First-principles data

Ca2AuGa2 [C2/m] by DFT (r2SCAN) => elastic modulus c44 32.3 GPa, elastic modulus c55 22.1 GPa, elastic modulus c66 28.7 GPa, elastic modulus c15 -3.2 GPa, elastic modulus c25 6.9 GPa, elastic modulus c35 5.0 GPa
CuCs3F7 [P4/mbm] by DFT (r2SCAN) => electric field gradient Vzz at Cu 11.1 ×10²¹ V/m², electric field gradient asymmetry η at the copper nucleus 0.01, absolute value of eQV_zz/h at the copper nucleus 59.1 MHz, highest NQR transition frequency for Cu 29.5 MHz
La3Sb2Se [Immm] by r²SCAN+rVV10 => unscreened intraband plasma energy 3.42 eV, minimum Drude plasma frequency over polarization directions 3.34 eV, energy of the lowest-lying plasmon 1.05 eV, width of the transparent region above the plasmon frequency 0.31 eV, solar-weighted absorptance of an optically thick sample 64 %, daylight transmittance of a 10 nm film 45 %
InY3N2 [P63/mmc] by DFT (r2SCAN) => average atomic basin volume of yttrium from Bader analysis 15.0 Å3, average atomic basin volume of indium from Bader analysis 35.8 Å3, average atomic basin volume of nitrogen from Bader analysis 16.5 Å3
ScAg4Y3S8 [R-3m] by r²SCAN + spin-orbit coupling => r2SCAN+SOC band gap 1.91 eV
InLi2SbBr6 [R-3] by r²SCAN+rVV10 => Br 4p electron count per atom (filled states) 5.5, Br 4p-band center vs. VBM (occupied states) -2.91 eV
C4H4N6S4Zn [P212121] by r²SCAN+rVV10 => formation energy relative to the convex hull 215 meV per atom, cohesion energy 4.38 eV per atom, mass density 2.20 g/cc
BiIn3Mg12 [P4/mmm] by DFT (r2SCAN) => In 5s projected DOS at the Fermi level (states/eV per In atom) 0.063, In 5p projected DOS at the Fermi level (states/eV per In atom) 0.76, Bi 6s projected DOS at the Fermi level (states/eV per Bi atom) 0.024, Bi 6p projected DOS at the Fermi level (states/eV per Bi atom) 0.36
In3Ti4 [P6/mmm] by DFT (r2SCAN) => R(450 nm) 44 %, R(550 nm) 52 %, R(633 nm) 52 %, R(650 nm) 52 %
Sn3Pt2MgCa2 [Cm] by DFT (r2SCAN) => density of states at the Fermi level 0.37 per eV per atom
Ga2BaGeS6 [C2/c] by r²SCAN+rVV10 => Ba 5p electron count per atom (filled states) 6.0, Ba 5p-band center vs. VBM (occupied states) -12.01 eV, Ga 4s electron count per atom (filled states) 0.9, Ga 4s-band center vs. VBM (occupied states) -7.70 eV, Ga 4p electron count per atom (filled states) 1.7, Ge 4s electron count per atom (filled states) 1.2
B8O [P21/m] by r²SCAN shifted to the HSE06 gap => direct optical absorption onset E_onset at 1 μm⁻¹ 3.78 eV, computed offset of the absorption onset above the band gap 0.38 eV, direct optical absorption onset E_onset at 10 μm⁻¹ 4.68 eV, direct-transition absorption coefficient α(589 nm) 0.00 per μm, theoretical maximum power conversion efficiency of a 0.5 μm thick solar cell from direct absorption 0.4 %
SnZn2Zr [P4/mmm] by DFT (r2SCAN) => density of states at the Fermi level 0.26 per eV per atom
Al8Cu4Nd [I4/mmm] by DFT (r2SCAN) => absorption cross section per unit volume of a small sphere in water from 400 to 700 nm 9.1 μm²/μm³, absorption cross section per unit volume of a small sphere in water from 700 to 1350 nm 3.6 μm²/μm³
BaAc2ZnO5 [I4/mcm] by DFT (r2SCAN) => formation energy relative to the convex hull 0.0 meV per atom, cohesion energy 5.76 eV per atom, mass density 8.25 g/cc, ΔEf with SOC -3.007 eV per atom
PbCdRb2 [Cmcm] by DFT (r2SCAN) => dE_g/dP -50.1 meV/GPa, computed volume deformation potential of the band gap aV 0.62 eV, computed V(∂Eg^dir/∂V) 1.05 eV, B 12.4 GPa
Zn6AuPt [C2/m] by DFT (r2SCAN) => ΔEf -0.2 eV per atom
ScGeTe [P4/nmm] by hybrid DFT (HSE06) => computed energy gap including spin-orbit interaction 0.00 eV
PuCe2N4 [Pbam] by hybrid DFT (HSE06) => computed minimum direct energy gap 1.05 eV
Hg5Pd2 [P4/mbm] by DFT (r2SCAN) => Pd 4d electron count per atom (filled states) 9.6, EF-referenced center of mass of the occupied Pd 4d partial DOS -2.51 eV, Hg 5d electron count per atom (filled states) 10, EF-referenced center of mass of the occupied Hg 5d partial DOS -7.62 eV
Cr5Mo3 [Cmmm] by DFT (r2SCAN) => average partial charge on molybdenum by Bader partitioning -0.08 e, average partial charge on chromium by Bader partitioning 0.05 e
Hf6CO [C2/m] by DFT (r2SCAN) => absorption cross section per unit volume of a small sphere in water from 400 to 700 nm 16 μm²/μm³, absorption cross section per unit volume of a small sphere in water from 700 to 1350 nm 5.4 μm²/μm³
Na3MnSb2Se6 [C2/m] by DFT (r2SCAN) => EF-referenced center of mass of the occupied Se 4p partial DOS -2.48 eV
CaCd2NpO6 [R3] by DFT (r2SCAN) => magnitude of the spin contribution to the neptunium magnetic moment in the presence of SOC 0.96 Bohr magnetons, total spin magnetization with SOC 0.95 μB per formula unit